First-principles data

Crystal, Case, Functional, Remark, "ΔG_ads (harmonic approximation, 200 °C, 10 Pa) [eV]", "ΔG_ads (harmonic approximation, 300 °C, 10 Pa) [eV]", "ΔG_ads (harmonic approximation, 400 °C, 10 Pa) [eV]"
Hacac adsorbed on Si-terminated IrSi(011) (axes b < a < c), Hacac: acetylacetone (enol), r2SCAN+rVV10//rev-vdW-DF2, the same calculation in rev-vdW-DF2 missed its lab check on binding energies, -0.64, -0.34, -0.04